Simulation summary

When the reaction HCO* → CO* + H* on N/Ti-terminated TiN(100) is calculated with r2SCAN+rVV10//rev-vdW-DF2 (remark: not checked against measurements), the ΔE of reaction with adsorbates at infinite separation is 0.26 eV. We ran rev-vdW-DF2 on the bond scission of adsorbed CCCHCO that gives CCHCC* and O* on copper (111) (remark: not checked against measurements) and found that its ΔE of reaction with adsorbates at infinite separation is 1.04 eV. When TiCl3_ads → TiCl2_ads + Cl_ads on silicon-terminated TiSi2(111) with the C54 structure is calculated with r2SCAN+rVV10//rev-vdW-DF2 (remark: this method puts whole depositions too far uphill), the ΔE of reaction with adsorbates at infinite separation is 0.05 eV. When the bond scission of adsorbed OBO that gives BO* and O* on ruthenium (10-15) is calculated with rev-vdW-DF2 (remark: not checked against measurements), the ΔE of reaction with adsorbates at infinite separation is -0.23 eV. When the surface reaction RhF6(ads) + AlCl2(ads) → RhF5(ads) + AlCl2F(ads) on Al/Rh-terminated RhAl(110) is calculated with rev-vdW-DF2 (remark: this method puts whole depositions too far uphill), the ΔE of reaction with adsorbates at infinite separation is -3.94 eV. When the reaction Rh(cod)(Cp)* + O* → Rh(cyclo[CCH2CH2CHCHCH2CH2CH])(Cp)* + OH* on Rh(211) (cod: 1,5-cyclooctadiene) is calculated with rev-vdW-DF2 (remark: this method puts whole depositions too far uphill), the ΔE of reaction with adsorbates at infinite separation is -1.67 eV. We ran r2SCAN on r2SCAN+rVV10 geometries on the reaction Si-O + HBr → Si-Br + H-O of one molecule with one Si-O bond in organosilicate glass (SiCOH) with two methyl groups to three Si (modelled as Si27C18O45H54) (at one 1.62 Å bond picked as typical, with the attacked Si bonded to 3 O and 1 C, and the leaving O to 2 Si at an angle of 150° to the bond) (remark: the same calculation in r2SCAN+rVV10 missed its lab check on reaction energies; the glass is a bond-switching model) and found that its ΔE_r with respect to the isolated gas molecule and the empty glass host (exothermic if < 0) is 0.90 eV. When the reaction O-H* + HfCl4 → O-HfCl3* + HCl at a full inhibitor layer of aniline (bound by aniline + OH* → C6H6N* + H2O; 4.3 per nm²) on amorphous InGaZnO4 surface with an OH density of 6.9 nm⁻² (slab cell with a surface area of 1.16 nm²) is calculated with r2SCAN+rVV10 (remark: not checked against measurements; one patch of a glass that a learned potential made; the slab has a lower form), the reaction energy from the separated reactants to the separated products is 0.16 eV. When the reaction Si-N + HBr → Si-Br + H-N of one molecule with one Si-N bond in a-SiCN:H (39 at.% H, Si36N22C28H54) (one representative scissile bond of 1.77 Å making angles of 118° and 122° at N, first shells: 3 N and 1 C around the attacked Si, 3 Si around the leaving N) is calculated with r2SCAN+rVV10 (remark: this method missed its lab check on reaction energies; the glass is a bond-switching model), the ΔE_r with respect to the isolated gas molecule and the empty glass host (exothermic if < 0) is -0.70 eV. When CH2CC* + O* → CHCC* + OH* on W(110) is calculated with r2SCAN+rVV10//rev-vdW-DF2 (remark: not checked against measurements), the ΔE of reaction with adsorbates at infinite separation is 0.93 eV. We ran r2SCAN+rVV10 on the etch step *AlBr + *Br → AlBr2(g) (the Al is an adatom, and takes Br from the terrace) on RuAl(110) with 4.0 Br per nm² on its terrace (1.00 nm² cell) (remark: not checked against measurements; other bonds change too; r2SCAN+rVV10's magnetism here may be an artefact) and found that its ΔE_r for forming the adsorbed products, before they desorb is 0.11 eV. When the reaction [C2H3O2]* + Ru(tmm)(CO)3 → [C2H3O2]Ru(tmm)(CO)2* + CO (Ru(tmm)(CO)3 = tricarbonyl(trimethylenemethane)ruthenium) at a full inhibitor layer of acetic acid (bound by AcOH + OH* → C2H3O2* + H2O; 6.7 per nm²) on amorphous HfO2 with 6.7 OH per nm² (1.19 nm² cell) is calculated with HSE06-D3(BJ)//r2SCAN+rVV10 (remark: not checked against measurements; one patch of a glass that a learned potential made), the ΔE_r for forming the adsorbed products from the non-interacting reactants is 0.53 eV and the reaction energy from the separated reactants to the separated products is 0.76 eV. We ran r2SCAN+rVV10//rev-vdW-DF2 on the bond scission of adsorbed MoHF4 that gives MoF4* and H* on molybdenum (110) (remark: this method puts whole depositions too far uphill) and found that its ΔE of reaction with adsorbates at infinite separation is -0.64 eV. When the reaction OH* + Hhfac → hfac* + H2O (Hhfac = hexafluoroacetylacetone (enol)) on amorphous SiO2 surface with an OH density of 4.1 nm⁻² (slab cell with a surface area of 1.45 nm²) is calculated with rev-vdW-DF2//r2SCAN+rVV10 (remark: not checked against measurements; one patch of a glass that a learned potential made; the slab has a lower form), the ΔE_r for forming the adsorbed products from the non-interacting reactants is -0.21 eV, the reaction energy from the separated reactants to the separated products is 0.10 eV and the energy required to desorb the gaseous product is 0.31 eV. We ran HSE06-D3(BJ)//r2SCAN+rVV10 on the reaction Cl* + H* → HCl(g) (recombinative desorption) at facing atoms of two dimer rows (Si-Cl and Ge-H) on otherwise clean Si(001)-2×1 (2.36 nm² cell) (remark: not checked against measurements; a state with two lone dangling bonds may have a lower, spin-polarized form) and found that its energy change of reaction, final state = separated products is 2.17 eV, its reaction energy, final state = products on the surface before desorption is 1.76 eV and its energy of desorption of the gaseous product is 0.41 eV. We ran rev-vdW-DF2//r2SCAN+rVV10 on the reaction N-H* + Hf(NMe2)4 → N-Hf(NMe2)3* + HNMe2 (Hf(NMe2)4 = tetrakis(dimethylamido)hafnium) at a full inhibitor layer of butanoic acid (bound by nPrCOOH + NH2* → C4H7O2* + NH3; 4.3 per nm²), less one molecule per cell, on amorphous Si3N4, surface groups: 4.3 NH2/nm² + 4.3 NH/nm² (slab cell with a surface area of 1.16 nm²) (remark: not checked against measurements; its edge-sharing tetrahedra may be unusually reactive; one patch of a glass that a learned potential made; the slab has a lower form) and found that its ΔE_r for forming the adsorbed products from the non-interacting reactants is 1.48 eV.